monoclinic hafnia, Al<sub>Hf</sub>–Sc<sub>Hf</sub> complex, charge -1, spin 1/2, about C1 symmetry, nucleus: Hf with 7 O at 2.04 to 2.25 Å, 6.7 Å from the atom with the most spin
functional: DD-PBE0 on HSE06 geometries
remark: this charge is never the stable one; the isotropic part lacks core polarization
A<sub>iso</sub>(¹⁷⁷Hf): 1.42 MHz
¹⁷⁷Hf anisotropic hyperfine parameter b (A∥ = a + 2b): 0.18 MHz